Simulation summary

La8MgCu2 (space group C2/m); r²SCAN; mean Bader charge (La): 0.54 e; mean Bader charge (Mg): -0.87 e; mean Bader charge (Cu): -1.71 e
Li₂In₂Te₃Se (space group C2, #5); r²SCAN+rVV10; mean Bader charge (Li): 0.88 e; mean Bader charge (In): 0.93 e; mean Bader charge (Te): -0.85 e; mean Bader charge (Se): -1.06 e
Ba₂NiCuAs₂ (space group P6̄m2, #187); r²SCAN; mean Bader charge (Ba): 1.28 e; mean Bader charge (Ni): -0.23 e; mean Bader charge (Cu): -0.07 e; mean Bader charge (As): -1.13 e
VPd6Te (space group P4/mmm); r²SCAN; mean Bader charge (V): 1.29 e; mean Bader charge (Pd): -0.26 e; mean Bader charge (Te): 0.25 e